an isolated slab with 5 metal-atom layers built from bulk ferroelectric Pca21 HfO2 in the (111) orientation (polar axis: c, adsorbed HF: 1 per face, cell area: 45 Å²) was studied in one-shot HSE06 on r²SCAN+rVV10 orbitals and geometries (remark: this method missed its lab check; sensitive to the arrangement of H; the k-mesh can miss a band edge), where its ionisation energy (from the bulk band edge, polarization's positive face) equals 7.40 eV and its ionisation energy (from the bulk band edge, polarization's negative face) equals 9.59 eV.
Within r²SCAN+rVV10, a free-standing (100) slab of antipolar orthorhombic (Pbca) Hf0.5Zr0.5O2 with 6 cation layers (indexed with a = 10.0 Å, b = 5.2 Å, c = 5.1 Å, alternating Hf/Zr planes, (1×2) surface cell, unpassivated) (remark: the same calculation in HSE06 missed its lab check; the k-mesh can miss a band edge) is found to have an ionisation energy (from the bulk band edge, mean of both faces) of 7.84 eV.
an isolated slab with 5 metal-atom layers built from bulk ferroelectric Pca21 ZrO2 in the (110) orientation (uncapped clean surfaces, c-axis polar) was studied in r²SCAN+rVV10 (remark: not checked against measurements; the k-mesh can miss a band edge), where its ionisation energy (face with the higher vacuum level) equals 5.50 eV, its ionisation energy (face with the lower vacuum level) equals 5.38 eV, its electron affinity (face with the higher vacuum level) equals 1.96 eV, its electron affinity (face with the lower vacuum level) equals 1.83 eV and its theoretical band gap (counting any surface states) equals 3.54 eV.